Simulation summary

| Formula | System | Functional | Remark | Nuclear quadrupole coupling constant C_Q of ¹⁷O [MHz] |
|---|---|---|---|---|
| InGaZnO4 in a low-density amorphous state at 5.53 g/cm³ | O atom (bonded to 1 In, 1 Ga and 2 Zn at 1.83 to 2.30 Å), melt-quench model no. 6, without defects | LAK on r²SCAN geometries | such values missed their lab check; a learned potential made the glass | -3.48 |